orthorhombic BaAg3F6 (space group Cmmm, #65) was studied in DFT-r2SCAN, where its average electron effective mass equals 23.00 mₑ.

hexagonal SrPt6B2 (space group P6/mmm, #191) was studied in DFT-r2SCAN, where its unscreened Drude plasma energy equals 5.06 eV, its minimum unscreened plasma energy over polarizations equals 4.96 eV, its lowest bulk plasmon energy equals 10.13 eV, its −ε′/ε″ (633 nm) equals 0.03, its α_s (opaque sample) equals 40 % and its visible light transmittance of a 10 nm film equals 29 %.

Within DFT-r2SCAN, Ta4InSnC2 (space group P-6m2) is found to have a ρλ along the worst axis of 59.5 ×10⁻¹⁶ Ω m².

Within DFT-r2SCAN, orthorhombic KTl (space group Cmce, #64) is found to have a C44 of 7.1 GPa, a C55 of 9.1 GPa and a C66 of 0.6 GPa.

tetragonal WRhPt2 (space group I-4m2, #119) was studied in DFT-r2SCAN, where its absorptive part of the interband relative permittivity at 3 eV equals 35 and its absorptive part of the interband relative permittivity at 5 eV equals 8.0.

Measurements on MgGa2 (phase not stated) find a formation enthalpy of -27.72 kJ/mol (derived from measured fusion and liquid mixing enthalpies, fusion and mixing calorimetry). orthorhombic MgGa2 (space group Cmmm, #65) was studied in DFT-r2SCAN, where its E_f equals -0.1 eV per atom.

Within r2SCAN+U, rhombohedral V3MoO6 (space group R3, #146) is found to have an E_f of -2.4 eV per atom.

Within r2SCAN+rVV10, orthorhombic SrSn2Te3 (space group Pmc21, #26) is found to have a first-neighbor distance r(Sn–Te) of 2.92 Å and a first-neighbor distance r(Sr–Te) of 3.35 Å.